formula, symmetry, case, functional, EA [eV]
BaCaZnBi2, Cmc21, "(100) surface, 7.1 Å film", vdW-DF3-opt1, 3.41
(001) TiRbSe2 surface, C2/c, slab thickness = 8.3 Å, r²SCAN+rVV10, 3.87
Ga2Al3P3Sb2, Imm2, "(100) surface, 8.1 Å film", WC, 4.04
(100) HgBa2Sb2 surface, Cmc2_1, slab thickness = 9.7 Å, vdW-DF-cx, 2.31
(001) beryllium diphosphide surface, P2_1/c, slab thickness = 3.4 Å, HLE17, 5.65
(100) K2NiF4-type dicalcium silicate surface, -, slab thickness = 8.9 Å, r²SCAN+D3(BJ), 1.20
(110) chalcopyrite zinc germanium nitride surface, -, slab thickness = 4.8 Å, hybrid DFT (HSE06), 3.85
Cs2SnCl6, P-3m1, "(10-10) surface, 12.5 Å film", vdW-DF2, 3.92
(101) Sc2Sr2BaO6 surface, I4/mmm, slab thickness = 12.0 Å, DFT (PBEsol), 1.84
(100) sodium aurate surface, Cmcm, slab thickness = 3.6 Å, r²SCAN+D4, 2.98
stibnite Sb2S3, Pnma, "sheet, 2 layers", DFT (LDA), 4.49
(100) TlAsSe3 surface, P2_1, slab thickness = 14.3 Å, DFT (PBEsol), 3.83